DFT results

## AgBi4Cu3O4Se4 (P-42m)
Meep, on r²SCAN+rVV10 with the gap of HSE06 results
WGP ER (λ = 248 nm): 44.3 dB
wire-grid transmittance T at λ = 248 nm: 41 %

## hexagonal ErPdHg (P-62m, hexagonal)
r²SCAN results
electron-phonon resistivity at 300 K: 47.5 micro-ohm cm